Calculated properties

When orthorhombic HfV2Mo (#71) is calculated with DFT-r2SCAN (remark: metallic, and in good metals electrons carry most of the heat), the Pugh ratio (K/G) is 2.06, the longitudinal sound velocity is 4.70 km s⁻¹, the shear wave velocity is 2.55 km s⁻¹, the average acoustic velocity is 2.84 km s⁻¹, the T_D is 333 K and the minimum lattice thermal conductivity κ_min is 0.84 W/m-K.
We ran DFT-r2SCAN on orthorhombic In2Ga3P3S3 (#25) and found that its Pugh ratio (K/G) is 1.88, its longitudinal sound velocity is 4.62 km s⁻¹, its shear wave velocity is 2.58 km s⁻¹, its average acoustic velocity is 2.87 km s⁻¹, its T_D is 300 K and its minimum lattice thermal conductivity κ_min is 0.67 W/m-K.
We ran DFT-r2SCAN on ZrCoNiIn (F-43m) (remark: metallic, and in good metals electrons carry most of the heat) and found that its Pugh ratio (K/G) is 1.81, its longitudinal sound velocity is 5.43 km s⁻¹, its shear wave velocity is 3.07 km s⁻¹, its average acoustic velocity is 3.41 km s⁻¹, its T_D is 406 K and its minimum lattice thermal conductivity κ_min is 1.0 W/m-K.
We ran DFT-r2SCAN on Cu2NiGeS4 (C2) and found that its Pugh ratio (K/G) is 2.31, its longitudinal sound velocity is 5.42 km s⁻¹, its shear wave velocity is 2.84 km s⁻¹, its average acoustic velocity is 3.18 km s⁻¹, its T_D is 362 K and its minimum lattice thermal conductivity κ_min is 0.90 W/m-K.
We ran DFT-r2SCAN on monoclinic BaCuBS3 (#12) and found that its Pugh ratio (K/G) is 2.71, its longitudinal sound velocity is 3.60 km s⁻¹, its shear wave velocity is 1.79 km s⁻¹, its average acoustic velocity is 2.01 km s⁻¹, its T_D is 213 K and its minimum lattice thermal conductivity κ_min is 0.51 W/m-K.
We ran DFT-r2SCAN on tetragonal ZrCr2Al4 (#139) (remark: metallic, and in good metals electrons carry most of the heat) and found that its Pugh ratio (K/G) is 1.20, its longitudinal sound velocity is 7.03 km s⁻¹, its shear wave velocity is 4.41 km s⁻¹, its average acoustic velocity is 4.86 km s⁻¹, its T_D is 576 K and its minimum lattice thermal conductivity κ_min is 1.4 W/m-K.
When monoclinic Na2CuF4 (#14) is calculated with DFT-r2SCAN, the Pugh ratio (K/G) is 2.03, the longitudinal sound velocity is 4.94 km s⁻¹, the shear wave velocity is 2.69 km s⁻¹, the average acoustic velocity is 3.00 km s⁻¹, the T_D is 390 K and the minimum lattice thermal conductivity κ_min is 1.1 W/m-K.
We ran r²SCAN+rVV10 on tetragonal BaPt2P (#141) (remark: metallic, and in good metals electrons carry most of the heat) and found that its Pugh ratio (K/G) is 4.16, its longitudinal sound velocity is 3.77 km s⁻¹, its shear wave velocity is 1.61 km s⁻¹, its average acoustic velocity is 1.82 km s⁻¹, its T_D is 183 K and its minimum lattice thermal conductivity κ_min is 0.45 W/m-K.
We ran r²SCAN+rVV10 on monoclinic InTe2Se (#11) (remark: metallic, and in good metals electrons carry most of the heat) and found that its Pugh ratio (K/G) is 3.01, its longitudinal sound velocity is 2.88 km s⁻¹, its shear wave velocity is 1.38 km s⁻¹, its average acoustic velocity is 1.56 km s⁻¹, its T_D is 149 K and its minimum lattice thermal conductivity κ_min is 0.33 W/m-K.
When monoclinic Ag2ZrTe3 (#12) is calculated with r²SCAN+rVV10, the Pugh ratio (K/G) is 2.28, the longitudinal sound velocity is 3.07 km s⁻¹, the shear wave velocity is 1.62 km s⁻¹, the average acoustic velocity is 1.81 km s⁻¹, the T_D is 178 K and the minimum lattice thermal conductivity κ_min is 0.38 W/m-K.
We ran r²SCAN+rVV10 on tetragonal Ga2BiSb (#122) and found that its Pugh ratio (K/G) is 1.67, its longitudinal sound velocity is 3.71 km s⁻¹, its shear wave velocity is 2.14 km s⁻¹, its average acoustic velocity is 2.37 km s⁻¹, its T_D is 228 K and its minimum lattice thermal conductivity κ_min is 0.46 W/m-K.
When C12H11ClO (Cc) is calculated with r²SCAN+rVV10, the Pugh ratio (K/G) is 1.87, the longitudinal sound velocity is 3.89 km s⁻¹, the shear wave velocity is 2.17 km s⁻¹, the average acoustic velocity is 2.42 km s⁻¹, the T_D is 343 K and the minimum lattice thermal conductivity κ_min is 1.0 W/m-K.
When orthorhombic MnFe2Ga3 (#65) is calculated with DFT-r2SCAN (remark: metallic, and in good metals electrons carry most of the heat), the Pugh ratio (K/G) is 1.93, the longitudinal sound velocity is 5.23 km s⁻¹, the shear wave velocity is 2.90 km s⁻¹, the average acoustic velocity is 3.23 km s⁻¹, the T_D is 406 K and the minimum lattice thermal conductivity κ_min is 1.1 W/m-K.
We ran DFT-r2SCAN on rhombohedral LaRh2IrAl4 (#166) (remark: metallic, and in good metals electrons carry most of the heat) and found that its Pugh ratio (K/G) is 1.70, its longitudinal sound velocity is 5.26 km s⁻¹, its shear wave velocity is 3.02 km s⁻¹, its average acoustic velocity is 3.35 km s⁻¹, its T_D is 384 K and its minimum lattice thermal conductivity κ_min is 0.93 W/m-K.
When rhombohedral BaSr4Al9 (#166) is calculated with DFT-r2SCAN (remark: metallic, and in good metals electrons carry most of the heat), the Pugh ratio (K/G) is 1.29, the longitudinal sound velocity is 5.19 km s⁻¹, the shear wave velocity is 3.21 km s⁻¹, the average acoustic velocity is 3.54 km s⁻¹, the T_D is 357 K and the minimum lattice thermal conductivity κ_min is 0.74 W/m-K.
When TaW4Mo (P21/m) is calculated with DFT-r2SCAN (remark: metallic, and in good metals electrons carry most of the heat), the Pugh ratio (K/G) is 2.09, the longitudinal sound velocity is 5.25 km s⁻¹, the shear wave velocity is 2.84 km s⁻¹, the average acoustic velocity is 3.17 km s⁻¹, the T_D is 373 K and the minimum lattice thermal conductivity κ_min is 0.95 W/m-K.